Computed values

Task: estimate the HSE06 on r2SCAN geometries result for an O atom (bonded to 2 In, 1 Ga and 1 Zn; 3.06 Å from the defect) at interstitial H (charge -1; as a hydroxyl; nearest metals Ga at 2.4 Å, In at 2.5 Å, In at 2.6 Å, In at 2.8 Å and Ga at 3.0 Å) in low-density non-crystalline InGaZnO$_{4}$ (mass density 4.75 g/cm³) (remark: such values missed their lab check; a learned potential made the glass; it may ionize in a larger cell; metals trap two of the electrons, and in HSE06 such forms are almost never as stable as charge +1).
Answer: quadrupole coupling C_Q of ¹⁷O 2.06 MHz

Q: What does ωB97M-V//ωB97X-D3(BJ) give for the gas-phase dissociation IrF3(NH2)⁺ → IrF2(NH2)⁺ + F (remark: not checked against measurements; a ground state's spin is unsure; spin-contaminated)?
A: The dissociation energy at 0 K is 2.27 eV.

Q: What does CCSD(T)//ωB97X-D3(BJ) give for dissociative ionization of gaseous MoCl$_{2}$Br$_{2}$ into MoClBr$_{2}$ + Cl⁺ + 2 e⁻ by electron impact (remark: not checked against measurements; some of this molecule's thresholds have a large triples correction)?
A: The thermochemical threshold energy at 0 K is 16.28 eV.

Q: What does HSE06-D3(BJ)//r2SCAN+rVV10 give for the reaction HfBr4* → Hf vacancy + HfBr4(g) at a top Hf atom (originally bonded to 5 F and 1 O) on F-covered amorphous HfO$_{2}$ (6.7 F atoms/nm²) (A = 1.19 nm² per surface cell) (remark: not checked against measurements; a state may be metastable; one patch of a glass that a learned potential made; the surface is metastable, as it has a lower form)?
A: The desorption energy of the etch product is 4.31 eV.

Q: What does RPBE on rescaled r2SCAN geometries give for a freestanding 0.63 nm thick membrane with (110) surface orientation, made of rhodium aluminide (Pm-3m) (slab of 3 atomic layers, ordered H adlayer (8 atoms/nm²) on the top surface, 300 K, transport along [001]) (remark: not checked against measurements)?
A: The ballistic conductance per width is 6.10 G₀/nm, the ballistic conductance per cross-sectional area is 0.738 ×10¹⁵ S/m², the ratio to the bulk's ballistic conductance per area is 1.54, the ratio to the bulk's conductivity (at the same constant relaxation time) is 1.22 and the ratio to the clean film's ballistic conductance (along the same crystal direction) is 0.928.

Task: estimate the optB88-vdW//rev-vdW-DF2 result for the reaction Ru(cyclo[C(CH2CH3)CCHCHCH])* → Ru* + cyclo[C(CH2CH3)CCHCHCH]* on Ru(10-15) (remark: the same calculation in rev-vdW-DF2 missed its lab check; no saddle, and the path may rise further).
Answer: energy of the proposed path's top above the adsorbed reactant 0.69 eV

Task: estimate the r2SCAN+rVV10 result for a C atom (in C9H17HfN2O3; bonded to 2 H, N and O) of the adsorbed product of the step O-Hf(C5H5)(NMe2)2* + O3 → O-Hf(C5H5)(NMe2)(NMeCH2-OOOH)* (earlier: HfCp(NMe2)3 binds at O-H and loses NMe2 as HNMe2) on α-cristobalite SiO$_{2}$(101) surface with 4.9 single silanol groups per nm² (adsorbed at a surface density of 0.61 × 10¹⁴ per cm²) (remark: the product may have lower forms).
Answer: shortest bond length C-H 1.09 Å, longest bond length C-H 1.10 Å, bond length C-N 1.41 Å, bond length C-O 1.47 Å and height above the adsorbate-free surface's top heavy atom 2.7 Å

Task: estimate the HSE06 + Boltzmann transport with a constant mean free path result for TiRh3 (Pm-3m) (r2SCAN structure) (remark: the same calculation in r2SCAN missed its lab check).
Answer: apparent carrier density from the size of the mean Hall coefficient at 295 K 3.72 ×10²² cm⁻³ and Hall mobility at 295 K per nm of mean free path 2.14 cm²/(V s)

Task: estimate the transition-state theory on optB88-vdW//r2SCAN+rVV10 (no better than guessing on published processes) result for the initial uptake of MoCl5 after the inhibitor acetylacetone (enol) (100 Pa; a layer with a one-molecule gap in each cell wherever it stays) on bare Mo(110) vs. methylated amorphous SiO$_{2}$ standing in for SiOCH, σ(Si-CH$_{3}$) = 2.8 nm⁻², σ(OH) = 1.4 nm⁻² (precursor gas at 10 Pa) (remark: r2SCAN+rVV10 missed its lab check on sticking probabilities; first steps on ideal surfaces, not a film's selectivity; one patch of a glass that a learned potential made; the slab may have a lower form; this approach missed its lab check on selectivity; uptake on Mo(110) may be too high).
Answer: log10 of the uptake rate on Mo(110) over that on SiOCH (250 °C) 2.3, log10 of the uptake rate on Mo(110) over that on SiOCH (400 °C) 2.9 and log10 of the uptake rate on Mo(110) over that on SiOCH (550 °C) 3.2

Task: estimate the optB88-vdW//r2SCAN+rVV10 result for tetrakis(dimethylamido)molybdenum adsorbed on a full inhibitor layer of (dimethylamino)trimethylsilane (bound by SiMe3(NMe2) → SiC5H14N* + ½ H2; 2.0 per nm²) on bare molybdenum(110) (slab cell with a surface area of 1.54 nm²) (remark: not checked against measurements).
Answer: molecular adsorption energy (negative if bound) -0.81 eV

Task: estimate the PBEsol (partly with r2SCAN force constants) + T-matrix and Boltzmann transport result for Cu at the Al position in corundum (alumina) (charge state -2, off-center Cu, free-carrier scattering neglected, defect concentration 1×10²⁰ cm⁻³, directionally averaged) (remark: the same calculation in r2SCAN missed its lab check on dopants that give free carriers; the defect's scattering is probably a little low; may not be converged in the phonon mesh).
Answer: lattice thermal conductivity at 200 K 41.5 W/(m K), lattice thermal conductivity at 400 K 19.8 W/(m K) and lattice thermal conductivity at 600 K 13.6 W/(m K)

Task: estimate the r2SCAN meta-GGA result for C at a substitutional site next to H at an interstitial site in diamond cubic silicon (charge state +1) (remark: such values missed their lab check; one k-point can split like atoms by about 0.3 eV; the frozen core may make Si's shifts 10 to 20% too large).
Answer: initial-state Si 2p binding-energy shift from the perfect crystal (mean over 3 atoms 2.2 Å from the defect's centre) 0.75 eV, initial-state Si 2p binding-energy shift from the perfect crystal (one atom 2.7 Å from the defect's centre) 1.12 eV, initial-state Si 2p binding-energy shift from the perfect crystal (mean over 4 atoms 3.7 Å from the defect's centre) 0.31 eV, initial-state Si 2p binding-energy shift from the perfect crystal (mean over 3 atoms 3.8 Å from the defect's centre) 0.46 eV, initial-state Si 2p binding-energy shift from the perfect crystal (mean over 3 atoms 4.0 Å from the defect's centre) 0.14 eV and initial-state Si 2p binding-energy shift from the perfect crystal (one atom 5.8 Å from the defect's centre) 0.39 eV